{"formula": "BaAl2Si2O8", "sg": "P-3", "case": "CB electrons", "xc": "HSE06 + SOC", "peak thermoelectric power factor per relaxation time at 300 K [×10¹⁰ W/(m K² s)]": 2.9, "peak thermoelectric power factor per relaxation time at 600 K [×10¹⁰ W/(m K² s)]": 8.0, "peak thermoelectric power factor per relaxation time at 900 K [×10¹⁰ W/(m K² s)]": 14}